[r2SCAN + spin-orbit coupling] tetragonal CoPd₃Pt₄ [I4/mmm]: orbital moments (spins along c, Co) = 0.088 μB, orbital moments (spins along c, Pt) = 0.095 μB
[r2SCAN meta-GGA] monoclinic LuP₃O₉ [Cc]: rms displacement at 298 K (O, a) = 0.119 Å, rms displacement at 298 K (O, b) = 0.123 Å, rms displacement at 298 K (O, c) = 0.122 Å
[r2SCAN + spin-orbit coupling] hexagonal AgCuGa₂O₄ [P6̄m2] (remark: The undoped crystal's own electrons and holes change the coefficient by 10 μV/K or more up to 10¹⁹ per cm³ at 600 K and up to 10²⁰ at 900 K, and the second set's often at heavier doping and lower temperature too. Those values, of which some even have their sign reversed, hang on the gap, and on giving electrons and holes the same relaxation time. r2SCAN usually makes a gap too narrow. HSE06 gives these bands a gap of 1.64 eV): undoped conductivity over relaxation time (a, 300 K) = 4.7e-05 ×10¹⁸ per Ω m s, undoped conductivity over relaxation time (c, 300 K) = 5.9e-05 ×10¹⁸ per Ω m s
[r2SCAN + spin-orbit coupling] MoNi4Pt3 [Immm]: magnetic anisotropy constant = 0.90 MJ/m³, magnetic anisotropy energy = 0.15 meV per magnetic atom, magnetic anisotropy field = 6.4 T, magnetic hardness parameter = 2.99, bound on the energy product = 25 kJ/m³